Simulation summary

Task: estimate the r²SCAN+rVV10 result for SiMe3(NMe2) adsorbed on chlorinated α-Al2O3(0001), with 5.1 terminal Cl and 5.1 bridging OH per nm² (coverage 0.73 per nm², intact).
Answer: surface distortion energy 0.00 eV, adsorbate distortion energy 0.01 eV, E_int between the deformed adsorbate and surface -0.34 eV and nonlocal dispersion contribution to the adsorption energy -0.26 eV

Task: estimate the r²SCAN ΔSCF on r²SCAN+rVV10 geometries result for a C atom (in C6H14N; bonded to H, N and 2 C; C-N 1.50 Å, C-C 1.53 Å) of the adsorbed product of the step SiH3(NiPr2) → SiH3* + NiPr2* on Mo(110), with half a layer of O in threefold hollows (2×1) (coverage 0.89 per nm²) (remark: not checked against measurements; the product may have lower forms).
Answer: core-level C 1s binding-energy shift (relative to C bonded to H, N and 2 C in gaseous SiH3(NiPr2), after adding the adsorbate-free surface's work function) -1.18 eV, initial-state part of the C 1s shift (relative to C bonded to H, N and 2 C in gaseous SiH3(NiPr2), after adding the adsorbate-free surface's work function) 1.06 eV and final-state (screening) part of the C 1s shift (relative to C bonded to H, N and 2 C in gaseous SiH3(NiPr2), after adding the adsorbate-free surface's work function) -2.24 eV

Task: estimate the r²SCAN+rVV10//rev-vdW-DF2 result for CH3C(CH3)C(CH3)CH3 adsorbed on Al/Ru-terminated RuAl(110) (remark: the same calculation in rev-vdW-DF2 missed its lab check on binding energies; the slab's lower magnetic state isn't used).
Answer: Gibbs free energy change on adsorption (harmonic) at 200 °C and 10 Pa 0.07 eV, Gibbs free energy change on adsorption (harmonic) at 300 °C and 10 Pa 0.37 eV and Gibbs free energy change on adsorption (harmonic) at 400 °C and 10 Pa 0.67 eV

Task: estimate the optB88-vdW//rev-vdW-DF2 result for the reaction Ni(acac)2(g) + 3/2 HCHO(g) → Ni(s) + 3 C2H2(g) + 11/2 CO(g) + 11/2 H2(g) (acac: acetylacetonate) (remark: this method missed its lab check, putting depositions too far uphill).
Answer: reaction energy from total electronic energies 13.58 eV, reaction free energy at 200 °C with each gas at 1 bar 3.97 eV, reaction free energy at 300 °C with each gas at 1 bar 2.31 eV and reaction free energy at 400 °C with each gas at 1 bar 0.64 eV

Q: What does PBEsol ΔSCF on r²SCAN+rVV10 geometries give for a Xe atom (no bond to the surface) of reacted XeF2 (split into Xe (with no bond to the surface) and 2 × F (on Si)) on Si(111) slab with every first-layer Si singly terminated by Cl (adsorption density 0.87 nm⁻²) (remark: not checked against measurements; other products may be lower)?
A: The Xe 3d5/2 XPS peak shift in binding energy, referenced to Xe with 2 bonded F neighbours in XeF₂ vapour is -4.38 eV.

Task: estimate the LAK on r²SCAN geometries result for a Ga atom (with a share of the trapped electrons; neighbours O at 1.82, 1.86 and 2.05 Å; nearest metal In at 2.57 Å; 2.34 Å from the defect) at interstitial H (charge -1; as a hydroxyl; nearest metals Ga at 2.3 Å, Zn at 2.4 Å, Zn at 2.7 Å, In at 2.8 Å and Ga at 2.8 Å) in amorphous In-Ga-Zn-O (In:Ga:Zn = 1:3:2) (remark: such values missed their lab check; a learned potential made the glass; metals trap two of the electrons, and in HSE06 such forms are almost never as stable as charge +1; includes a lasting rearrangement of the glass).
Answer: ⁷¹Ga quadrupolar coupling constant C_Q 34.8 MHz and asymmetry parameter η of the electric field gradient tensor 0.54

Q: What does harmonic transition-state theory on rev-vdW-DF2 give for the decomposition of CH₃OH* to CH₂OH* + H* over Ru(0001) in the presence of coadsorbed cyclopentadienyl (Cp) at 1.3 nm⁻² (in-plane cell area 1.59 nm²) (remark: this method missed its lab check on clean surfaces' barriers)?
A: The 200 °C forward rate constant, log10(k/s⁻¹) is 6.2, the 300 °C forward rate constant, log10(k/s⁻¹) is 7.2, the 400 °C forward rate constant, log10(k/s⁻¹) is 7.9 and the common logarithm of the rate constant of the back reaction in s⁻¹ per site, at 300 °C and unit coverages is 4.7.

Q: What does HISS give for O_C–Hᵢ in 4H-silicon carbide in P6₃mc, #186 (at the k site of the C sublattice, magnetization 1 μB (charge state 0) and 0 μB (charge state -1), metastable geometry in charge state 0) (remark: this method missed its lab check)?
A: The (0/1−) CTL above the VBM is 3.42 eV and the (0/1−) CTL below the CBM is 0.26 eV.

Task: estimate the RPBE//r²SCAN+rVV10 result for the ligand transfer F* + In(CH3)3 → CH3* + InF(CH3)2, which hands CH3 to a top Zn atom (originally bonded to 4 F and 1 O) on fluorinated wurtzite ZnO(10-10), with 11.9 F per nm² (1.34 nm² cell) (remark: r2SCAN+rVV10 missed its lab check on barriers; a higher saddle may lie on the way; a more strongly bound state lies off this path; the barrier may be largely the molecule's release from another site; the surface is metastable, as it has a lower form).
Answer: maximum energy climb along the path through desorption, from any state to a later one 0.71 eV

Q: What does rev-vdW-DF2 on r²SCAN+rVV10 geometries give for the reaction Ta-O + HBr → Ta-Br + H-O of one molecule with one Ta-O bond in Ta₂O₅ glass (a single typical 1.9 Å bond between the attacked Ta (bound to 6 O) and the leaving O (bound to 3 Ta, angles to the bond 125° and 140°)) (remark: the same calculation in r2SCAN+rVV10 missed its lab check on reaction energies; a learned potential made the glass; other bonds change too; the search is unsure in glasses with a metal; the molecule splits at another bond first; the attacked bond doesn't fully break)?
A: The ΔEr with respect to the isolated gas molecule and the empty glass host (exothermic if < 0) is 2.12 eV.

Task: estimate the RPBE//rev-vdW-DF2 result for the reaction TiCpCl3* → TiCpCl2* + Cl* on Si-terminated C54-TiSi2(111) precovered with 8.8 Cl per nm² (1.36 nm² cell) (remark: the layer has a lower arrangement that the search missed; the surface itself rearranges; counts from the reactant's rearranged layer; the top may be too high, as its layer is in a higher form than the reactant's; the search may have missed a lower arrangement of the layer; may include a further rebuilding of the surface; no saddle, and the path may rise further).
Answer: peak energy of the proposed reaction pathway with respect to the gaseous reactant 3.36 eV

Task: estimate the HSE06 ΔSCF on r²SCAN+rVV10 geometries result for a Cl atom (bonded to Ga of the surface) of reacted SiHCl3 (split into Cl2HSi (on Ga and N) and Cl (on Ga)) on bare, unpassivated (101̄0) GaN (adsorption density 1.01 nm⁻²) (remark: not checked against measurements; other products may be lower).
Answer: EB(Cl 2p3/2) − EB(Cl 2p3/2, Cl bonded to Si in SiHCl₃ gas) -3.15 eV

Q: What does PBE0-D3(BJ)/SMD//B3LYP-D4 give for the acetic acid-assisted hydrolysis of the Si-N bond of SiF₃-N(SiH₃)₂ (a cluster model of silicon nitride) in aqueous solution (microsolvated by 3 extra waters, 1 mol/L etchant, associative route) (remark: this method missed its lab check)?
A: The Gibbs free energy of association of the separated reactants into the reactant complex at 25 °C is 31.8 kJ/mol, the Gibbs free energy of the first transition state (Si-O bond formation) relative to the separated reactants at 25 °C is 41.6 kJ/mol, the ΔG for forming the first intermediate, an adduct, from the separate reactants at 25 °C is 5.0 kJ/mol, the relative free energy at 25 °C of the adduct formed as the second intermediate, with the sum of the isolated reactants set to zero is 6.0 kJ/mol, the free energy of the third activated complex (H transfer) relative to the sum of the individual reactant free energies at 25 °C is 22.7 kJ/mol and the relative Gibbs energy of intermediate 3 (adduct, 25 °C, separated reactants = 0) is 12.5 kJ/mol.

Q: What does ωB97M-V//ωB97X-D3(BJ) give for gaseous WCl4(thf) (name: tetrachloro(tetrahydrofuran)tungsten) (remark: not checked against measurements)?
A: The adiabatic ionization energy (AIE) is 7.42 eV.

Task: estimate the transition-state theory on HSE06-D3(BJ)//r²SCAN+rVV10 with a CCSD(T) cluster correction result for the reaction O-H* + SiHMe(OEt)2 → O-SiHMe(OEt)* + EtOH (first ligand exchange) on hydroxylated α-cristobalite SiO₂(101) (single silanols, 4.9 OH/nm²) (in-plane supercell area of 1.63 nm²) (remark: r2SCAN+rVV10 missed its lab check on barriers).
Answer: log10 surface reaction rate constant (s⁻¹, from the adsorbed state, 100 °C) -3.5, log10 surface reaction rate constant (s⁻¹, from the adsorbed state, 200 °C) 0.0, log10 surface reaction rate constant (s⁻¹, from the adsorbed state, 300 °C) 2.2 and log10 surface reaction rate constant (s⁻¹, from the adsorbed state, 400 °C) 3.8

Task: estimate the B2GP-PLYP-D3(BJ)//ωB97X-D3(BJ) result for the gas-phase dissociative ionization e⁻ + V(NHMe)4 → V(NHMe)3⁺ + NHMe + 2 e⁻ (remark: not checked against measurements).
Answer: thermodynamic threshold energy at 0 K 9.29 eV

Task: estimate the r²SCAN-D4/SMD//B3LYP-D4 result for the aqueous oxidation of the Si-P bond of Si(OH)3-PH2 (a cluster model of phosphorus-doped silicon) by peracetic acid (multistep oxidation in 1 M etchant with 3 extra explicit solvent waters) (remark: this method missed its lab check; B3LYP-D4 and ωB97M-V disagree, so the saddle may be misplaced).
Answer: free energy of activation ΔG_act (25 °C, max. rise from reactants or any prior minimum) 40.0 kJ/mol and per-bond log10 TST rate (rate in s⁻¹) for 1 M etchant at T = 25 °C 5.8

Task: estimate the rev-vdW-DF2 result for phosphorus substituting for aluminum at the coincidence interface of NiAl(110) with two graphene layers (solute coverage of one atom per 1.04 nm², surface unit cells matched 9:20, relative rotation 30°, 0.8% and -1.2% strain on graphene) (remark: not checked against measurements; an idealized interface, with no sites tried inside the graphene).
Answer: segregation energy at the most stable site, relative to a substitutional site in bulk NiAl (negative = favorable segregation) -0.98 eV

Q: What does r²SCAN give for In₂O₃:Te (Ia-3, [Te] = 9.5×10²⁰ cm⁻³, 3.12% of In sites) (neutral dopant in a periodic supercell, site coordinated by 6 O, undoped r2SCAN lattice parameters, site symmetry 3, without SOC) (remark: not checked against measurements; another form is close in energy, and other methods may prefer it)?
A: The root-mean-square matrix element for electron scattering by dopants, multiplied by the cell volume, at wavevector transfer 0.62 Å⁻¹ and 1.21 eV from the band edge is 170 eV Å³.

Q: What does r²SCAN give for interfacial Ta in the Ir(111)/Si₃N₄(0001) coincidence interface (beta polymorph of Si₃N₄) (area per solute 1.60 nm², supercell with 25:3 surface cells, rotation angle 30°, in-plane strains in Si₃N₄ of 3.2% and 3.2%) (remark: not checked against measurements; an idealized interface, with no sites tried inside the Si3N4; the fracture surfaces are metastable; includes a transfer of charge that parted faces wouldn't have)?
A: The E_seg^FS, solute from a bulk substitutional site in Ir to the Si₃N₄ fracture surface (negative = binding) is 2.58 eV.

Task: estimate the rev-vdW-DF2 result for an ordered monolayer of the thiol C18H38S (R-SH → RS* + ½ H2, R = octadecyl) on clean tetragonal W₂N(001) with the β-Mo₂N structure (surface density 5.46 molecules per nm², 1 in each cell) (remark: this kind of calculation missed its lab check; such tilts were far too large).
Answer: tail tilt angle θ from the surface normal 22 °

Q: What does r²SCAN+rVV10 give for the etch step Br2(g) → Br (on 1 O) + Br (on 1 Sn) (Br2 breaking its Br-Br bond) on SnO₂(110) (rutile, P4_2/mnm, clean surface) (simulation cell of 1.29 nm²) (remark: sensitive to the slab's thickness; charges from the smooth valence density)?
A: The total QTAIM charge of the gas-derived atoms with the reaction products adsorbed is -0.15 e.

Q: What does DD-RSH-CAM give for Oᵢ in zinc-blende cadmium telluride (remark: a lower state may be missing; spin-orbit coupling matters here, and is left out; this method missed its lab check)?
A: The (0/2−) CTL above the VBM is 1.52 eV and the (0/2−) CTL below the CBM is 0.44 eV.

Task: estimate the HSE06 result for interstitial H near the Si(001)/SiO₂ interface (within amorphous SiO₂, 0.6 Å off interface 1, attached to 2 Si in charge state q = +1, to 1 Si in charge state q = -1) (remark: one site in one model; its rebonding leaves an atom further out short of a bond; this method missed its lab check).
Answer: isotropic HFCC (29Si) of the atom with the largest spin population, charge state 0 -257.4 MHz

Q: What does transition-state theory with Eckart tunneling on ωB97M-V//ωB97X-D3(BJ) give for the reaction of Nb(CH₃O)₂Cl₃ with CH₃OH to form Nb(CH₃O)₃Cl₂ and HCl in the gas phase (remark: this method missed its lab check on rates)?
A: The log10 of the bimolecular rate constant in cm³/(molecule·s) at 100 °C (high-pressure limit) is -14.2, the log10 of the bimolecular rate constant in cm³/(molecule·s) at 200 °C (high-pressure limit) is -14.3, the log10 of the bimolecular rate constant in cm³/(molecule·s) at 300 °C (high-pressure limit) is -14.3 and the log10 of the bimolecular rate constant in cm³/(molecule·s) at 400 °C (high-pressure limit) is -14.2.

Q: What does r²SCAN+rVV10 give for Cl₂ on a fluorinated bixbyite Y₂O₃(111) slab with 3.1 F in bridging sites per nm² (associative (non-dissociative) adsorption at 0.52 nm⁻²) (remark: partly dissociated, with a bond stretched by over 18%; at best metastable, as a reacted form is lower in r2SCAN+rVV10)?
A: The shortest Cl-Y bond length between adsorbate and surface is 2.73 Å, the shortest Cl-O bond length between adsorbate and surface is 1.98 Å and the maximum change in Cl–Cl bond length upon adsorption is 0.384 Å.

Q: What does harmonic transition-state theory on r²SCAN+rVV10//rev-vdW-DF2 give for the surface reaction Hf(NH₂)F(ads) → Hf(HF)(NH)(ads) on HfN(100) with Hf/N termination (remark: the same calculation in rev-vdW-DF2 missed its lab check on barriers; the path's real top is probably higher; probably too high; only an estimate, as no saddle converged; a reactant or product has no intact minimum)?
A: The 200 °C forward rate constant, log10(k/s⁻¹) is -16.4, the 300 °C forward rate constant, log10(k/s⁻¹) is -10.9 and the 400 °C forward rate constant, log10(k/s⁻¹) is -7.0.

Q: What does RPBE//rev-vdW-DF2 give for Ru(CO)4 adsorbed on Ru/Si-terminated CsCl-type RuSi(110) precovered with 6.2 CH3 per nm² (in-plane cell area 0.97 nm²) (remark: the same calculation in rev-vdW-DF2 missed its lab check on clean surfaces; the surface itself rearranges; an adsorbed state may be short-lived; it may split as it lands)?
A: The shift in adsorption energy vs. the clean surface (positive if weaker) is 1.82 eV.

Task: estimate the rev-vdW-DF2 result for Al(C2H5)3 adsorbed on Al/Ni-terminated NiAl(110) precovered with 1.2 iPr-dad per nm² (1.64 nm² cell, iPr-dad: 1,4-diisopropyl-1,4-diazabutadiene).
Answer: minimum adsorbate–surface Al–Ni distance 2.54 Å, shortest adsorbate-surface Al-Al bond length 2.71 Å, minimum adsorbate–surface C–Al distance 2.31 Å, maximum Al-C bond length within the adsorbate 2.19 Å and intramolecular C–C bond length of the adsorbed species 1.53 Å

Q: What does RPBE ΔSCF on r²SCAN+rVV10 geometries give for a Cl atom (bonded to Si, and to Pt of the surface) of intact adsorbed SiMe3Cl on pristine platinum (111) substrate (adsorption density 0.94 nm⁻²) (remark: not checked against measurements; at best metastable, as a reacted form is lower)?
A: The core-level Cl 2p3/2 binding-energy shift (relative to Cl bonded to Si in gaseous SiMe3Cl, after adding the adsorbate-free surface's work function) is -0.79 eV.

Q: What does r²SCAN+rVV10 give for a shorted capacitor of polar (Pca21) Hf0.5Zr0.5O2 (001) between Ti-ended TiN(111) electrodes (8 cation planes thick, ordered alloy, rock-salt TiN strained to fit the film, single domain, polarization counted from cubic fluorite, with Ga in place of all the outermost cations and 1/2 O removed for each outermost cation at its top interface, polarized toward the top interface) (remark: not checked against measurements; an interface reacted)?
A: The out-of-plane electric field in the film (negative when opposite to the polarization) is 3.4 MV/cm.

Task: estimate the rev-vdW-DF2 result for WSSe bilayer (SWSe/SeWS from the bottom) with AbA AbA registry (under -4% biaxial strain, stacking listed bottom to top, anions in uppercase) (remark: not checked against measurements; sensitive to the choice of valence shells).
Answer: energy measured from that of the AbA BcB registry 56.54 meV per unit cell and spacing of the atomic planes bounding the van der Waals gap 3.790 Å